Calculated properties

Calculations on an O vacancy near the interface of SiO2 on 4H-SiC(1-100) (5.5 Å into the amorphous SiO2 from interface 1, at a site bonded to 2 Si) with TASK (remark: one site in one model; shallow levels aren't counted) yield an equilibrium charge state for EF = E_VBM of 4H-SiC of 2 e and an equilibrium charge state at EF = EC in 4H-SiC of 0.00 e.